{"compound": "IGZO", "space_group": "No. 160", "system": "substitutional Sb impurity at the Zn site, ordered model, charge +1, no free-carrier scattering, 1e20 defects/cm³", "method": "HSE06 (partly with r²SCAN force constants) + T-matrix and Boltzmann transport", "remark": "the same calculation in r2SCAN missed its lab check on dopants that give free carriers; the defect's scattering is probably a little low; the real, disordered material conducts heat much less well", "κ_L (⊥ c, 300 K) [W m⁻¹ K⁻¹]": 14.4, "phonon thermal conductivity parallel to the c-axis at T = 300 K [W m⁻¹ K⁻¹]": 9.38}